First-principles data

## near-interfacial V_O defect containing 2 added F atoms, a-SiO2 on a-InGaZnO4, distance from interface 2 into the amorphous InGaZnO4: 0.7 Å
DFT-HSE06 results
remark: one site in one model; shallow levels aren't counted
lowest-formation-energy charge state across the whole amorphous InGaZnO4 band gap: 0.00 e